Calculated properties

wurtzite aluminum nitride, C substitutional on N neighboring a Ga substitutional on Al, charge +1, spin 1, about C1 symmetry, nucleus: Al with 3 N at 1.85 Å and 1 C at 2.15 Å, 2.15 Å from the atom with the most spin; DD-PBE0 on HSE06 geometries; ²⁷Al C_Q: 18.3 MHz; spin density integrated over the atom's Voronoi cell: 0.072 electrons
alpha-alumina (R-3c), Cd substitutional on Al, charge +1, spin 1, about C3 symmetry, nucleus: Al with 6 O at 1.84 to 2.01 Å, 2.01 Å from the atom with the most spin; DD-PBE0 on HSE06 geometries; ²⁷Al C_Q: 4.88 MHz; spin density integrated over the atom's Voronoi cell: -0.008 electrons